Calculated properties

## monoclinic Nb₃LaO₉ (P2₁/m, #11)
r²SCAN results
La 5d orbital occupancy per atom: 1.0
occupied La 5d band center relative to the valence band maximum: -2.59 eV
La 4f orbital occupancy per atom: 0.2
occupied La 4f band center relative to the valence band maximum: -1.57 eV
Nb 4d orbital occupancy per atom: 2.5
occupied Nb 4d band center relative to the valence band maximum: -3.39 eV

## orthorhombic Ca₅Po₄Se (Immm, #71)
r2SCAN+rVV10 results
Po 6p orbital occupancy per atom: 5.4
occupied Po 6p band center relative to the valence band maximum: -1.80 eV
Se 4p orbital occupancy per atom: 5.4
occupied Se 4p band center relative to the valence band maximum: -2.37 eV

## tetragonal InNd₂Ge₂ (P4/mbm, #127)
r²SCAN results
Nd 5d orbital occupancy per atom: 2.2
occupied Nd 5d band center relative to the Fermi level: -2.31 eV
In 5s orbital occupancy per atom: 1.2
occupied In 5s band center relative to the Fermi level: -5.46 eV
In 5p orbital occupancy per atom: 1.9
occupied In 5p band center relative to the Fermi level: -2.79 eV

## monoclinic C₂H₁₀Co₂F₄N₂O₆P₂ (C2/c, #15)
r2SCAN+rVV10 results
N 2p orbital occupancy per atom: 3.7
occupied N 2p band center relative to the valence band maximum: -8.52 eV
H 1s orbital occupancy per atom: 0.5
occupied H 1s band center relative to the valence band maximum: -7.53 eV
Co 3d orbital occupancy per atom: 7.2
occupied Co 3d band center relative to the valence band maximum: -2.00 eV

## monoclinic YNbP₂O₁₂S (Cc, #9)
r²SCAN results
Y 4d orbital occupancy per atom: 1.1
occupied Y 4d band center relative to the valence band maximum: -3.80 eV
Nb 4d orbital occupancy per atom: 2.5
occupied Nb 4d band center relative to the valence band maximum: -4.93 eV
P 3p orbital occupancy per atom: 1.0
occupied P 3p band center relative to the valence band maximum: -5.04 eV

## monoclinic Sc₂GeTe₄ (C2/m, #12)
r2SCAN+rVV10 results
Sc 3d orbital occupancy per atom: 1.7
occupied Sc 3d band center relative to the valence band maximum: -2.28 eV
Ge 4s orbital occupancy per atom: 1.9
occupied Ge 4s band center relative to the valence band maximum: -7.13 eV
Ge 4p orbital occupancy per atom: 2.0
Te 5s orbital occupancy per atom: 1.8

## monoclinic MnCuKBr₅ (C2/c, #15)
r2SCAN+U+rVV10 results
K 3p orbital occupancy per atom: 6.0
occupied K 3p band center relative to the Fermi level: -12.60 eV
Cu 3d orbital occupancy per atom: 9.5
occupied Cu 3d band center relative to the Fermi level: -2.22 eV
Mn 3d orbital occupancy per atom: 5.2
occupied Mn 3d band center relative to the Fermi level: -3.73 eV

## Mg6Ag10In (P-31m)
r²SCAN results
Ag 4d orbital occupancy per atom: 9.9
occupied Ag 4d band center relative to the Fermi level: -5.12 eV
In 5s orbital occupancy per atom: 1.6
occupied In 5s band center relative to the Fermi level: -5.54 eV
In 5p orbital occupancy per atom: 3.2
occupied In 5p band center relative to the Fermi level: -2.46 eV

## orthorhombic Ru₅Nb₂Ge (Pbam, #55)
r²SCAN results
Nb 4d orbital occupancy per atom: 4.0
occupied Nb 4d band center relative to the Fermi level: -3.08 eV
Ru 4d orbital occupancy per atom: 7.3
occupied Ru 4d band center relative to the Fermi level: -2.62 eV
Ge 4s orbital occupancy per atom: 1.3
occupied Ge 4s band center relative to the Fermi level: -9.72 eV

## RbTlUBr6 (P-31c)
r2SCAN+U results
Rb 4p orbital occupancy per atom: 6.0
occupied Rb 4p band center relative to the valence band maximum: -9.96 eV
Tl 6s orbital occupancy per atom: 2.0
occupied Tl 6s band center relative to the valence band maximum: -3.53 eV
Tl 6p orbital occupancy per atom: 0.7
U 6d orbital occupancy per atom: 2.2

## AgCrGeSe3 (Cmcm)
r²SCAN results
Ge 4p orbital occupancy per atom: 2.2
Se 4p orbital occupancy per atom: 4.6
occupied Se 4p band center relative to the valence band maximum: -2.82 eV

## tetragonal GdTlSe₄ (P4/nbm, #125)
r2SCAN+rVV10 results
Tl 6s orbital occupancy per atom: 1.9
occupied Tl 6s band center relative to the valence band maximum: -4.90 eV
Tl 6p orbital occupancy per atom: 0.9
Gd 5d orbital occupancy per atom: 1.9
Gd 4f orbital occupancy per atom: 7.1
occupied Gd 4f band center relative to the valence band maximum: -5.29 eV

## tetragonal SnZnZr₄ (P4/mcc, #124)
r²SCAN results
Zr 4d orbital occupancy per atom: 3.2
occupied Zr 4d band center relative to the Fermi level: -1.15 eV
Zn 3d orbital occupancy per atom: 9.9
occupied Zn 3d band center relative to the Fermi level: -7.04 eV
Sn 5s orbital occupancy per atom: 1.3
occupied Sn 5s band center relative to the Fermi level: -7.89 eV

## Zr3Ni5 (Cmcm)
r²SCAN results
Zr 4d orbital occupancy per atom: 3.1
occupied Zr 4d band center relative to the Fermi level: -2.51 eV
Ni 3d orbital occupancy per atom: 8.8
occupied Ni 3d band center relative to the Fermi level: -2.28 eV

## LaAl(PO4)2 (P-3)
r²SCAN results
La 5d orbital occupancy per atom: 1.0
occupied La 5d band center relative to the valence band maximum: -2.67 eV
La 4f orbital occupancy per atom: 0.2
occupied La 4f band center relative to the valence band maximum: -1.53 eV
Al 3p orbital occupancy per atom: 0.7
occupied Al 3p band center relative to the valence band maximum: -5.62 eV

## cubic Ir₄ZrMg₃ (Im3̄m, #229)
r²SCAN results
Zr 4d orbital occupancy per atom: 3.1
occupied Zr 4d band center relative to the Fermi level: -3.30 eV
Ir 5d orbital occupancy per atom: 8.4
occupied Ir 5d band center relative to the Fermi level: -2.40 eV

## Ag2Ni2O5 (Fmmm)
r2SCAN+U results
Ag 4d orbital occupancy per atom: 9.5
occupied Ag 4d band center relative to the Fermi level: -3.70 eV
Ni 3d orbital occupancy per atom: 8.1
occupied Ni 3d band center relative to the Fermi level: -3.69 eV
O 2p orbital occupancy per atom: 4.9
occupied O 2p band center relative to the Fermi level: -3.71 eV

## monoclinic Ga₂K₂As₂O (C2/m, #12)
r²SCAN results
As 4s orbital occupancy per atom: 1.6
occupied As 4s band center relative to the valence band maximum: -9.87 eV
As 4p orbital occupancy per atom: 3.9
occupied As 4p band center relative to the valence band maximum: -1.93 eV
O 2p orbital occupancy per atom: 5.1
occupied O 2p band center relative to the valence band maximum: -3.61 eV

## tetragonal Ga₅Ni₄Co (P4/mmm, #123)
r²SCAN results
Ga 4p orbital occupancy per atom: 2.4
occupied Ga 4p band center relative to the Fermi level: -4.78 eV

## orthorhombic In₃Mg₅Ba₂ (Ibam, #72)
r²SCAN results
Ba 5p orbital occupancy per atom: 6.0
occupied Ba 5p band center relative to the Fermi level: -13.81 eV
In 5s orbital occupancy per atom: 1.6
occupied In 5s band center relative to the Fermi level: -5.29 eV
In 5p orbital occupancy per atom: 3.5
occupied In 5p band center relative to the Fermi level: -1.40 eV

## Sr2NiZn4Ga3 (P-4m2)
r²SCAN results
Ni 3d orbital occupancy per atom: 9.1
occupied Ni 3d band center relative to the Fermi level: -1.34 eV
Zn 3d orbital occupancy per atom: 10
occupied Zn 3d band center relative to the Fermi level: -7.39 eV
Ga 4s orbital occupancy per atom: 1.6
occupied Ga 4s band center relative to the Fermi level: -6.34 eV

## CaPdPtIn5 (Imm2)
r²SCAN results
Pd 4d orbital occupancy per atom: 9.4
occupied Pd 4d band center relative to the Fermi level: -3.38 eV
Pt 5d orbital occupancy per atom: 9.1
occupied Pt 5d band center relative to the Fermi level: -3.44 eV
In 5s orbital occupancy per atom: 1.1
occupied In 5s band center relative to the Fermi level: -5.79 eV

## Pd3Cu2Sn (Cmmm)
r²SCAN results
Pd 4d orbital occupancy per atom: 9.4
occupied Pd 4d band center relative to the Fermi level: -3.31 eV
Cu 3d orbital occupancy per atom: 9.8
occupied Cu 3d band center relative to the Fermi level: -2.39 eV
Sn 5s orbital occupancy per atom: 1.3
occupied Sn 5s band center relative to the Fermi level: -8.53 eV

## triclinic C₆H₆As₂Cl₄N₂ (P1̄, #2)
r2SCAN+rVV10 results
C 2p orbital occupancy per atom: 2.8
occupied C 2p band center relative to the valence band maximum: -4.67 eV
H 1s orbital occupancy per atom: 0.7
occupied H 1s band center relative to the valence band maximum: -5.09 eV
As 4s orbital occupancy per atom: 1.7
occupied As 4s band center relative to the valence band maximum: -8.91 eV